Simulation summary

r2SCAN+rVV10 predicts that the etch step (*O)Si(OH)3 + H2O(g) → *OH + Si(OH)4(g) (H2O breaking the last Si-O back bond, with a neighbouring group of the surface as the proton's relay; once the site has reacted with 2 H2O) on a-SiO₂ with 4.1 surface OH sites per nm² (at the silicon atom originally bound to oxygen at 1.61, 1.61, 1.63 and 1.65 Å, with the 1.63 Å bond being cleaved, 1.45 nm² slab model) (remark: one patch of a glass that a learned potential made; one site of one small amorphous model; the surface is metastable, as it has a lower form) has a zero-point correction to the activation barrier (from the adsorbed state) of -0.08 eV, a zero-point correction to the transition-state energy (relative to the separated reactants) of 0.03 eV, a zero-point correction to the adsorption energy before reaction of 0.11 eV and a zero-point correction to the reaction energy (from the separated reactants to the separated products) of -0.01 eV. r2SCAN+rVV10 gives the etch step (*Si)2(*SiH)SiH + CF2(g) → (*Si)2SiH-CF2-*SiH (CF2 inserting into the Si-Si dimer bond) on Si(100)-(2×1):H with one H on each dimer atom (surface unit cell of 1.18 nm²) a zero-point correction to the activation barrier (from the adsorbed state) of 0.03 eV, a zero-point correction to the transition-state energy (relative to the separated reactants) of 0.05 eV, a zero-point correction to the adsorption energy before reaction of 0.03 eV and a zero-point correction to the reaction energy (from the separated reactants to the product) of 0.10 eV.